{"formula": "Ag₂ScAlO₄", "sg": "#164", "case": "1 + 1 superlattice", "xc": "GGA-PBEsol", "enthalpy of formation [eV/atom]": -2.15}
{"formula": "Sc₃Ag₂Zn", "sg": "#123", "xc": "MACE-MPA-0 (machine-learned potential)", "C44 [GPa]": 49.61, "Voigt-Reuss-Hill Poisson ratio ν_VRH": 0.285, "isotropic aggregate V_P [km/s]": 4.437, "aggregate shear-wave velocity V_S [km/s]": 2.432, "θ_D^el [K]": 298.0}
{"formula": "V₃Cu₂", "sg": "#139", "xc": "HSE", "calculated energy gap [eV]": 0.00}
{"formula": "AlSb3S2Se4", "sg": "Cm", "xc": "PBEsol+D3(BJ)+SOC", "calculated energy gap [eV]": 1.12}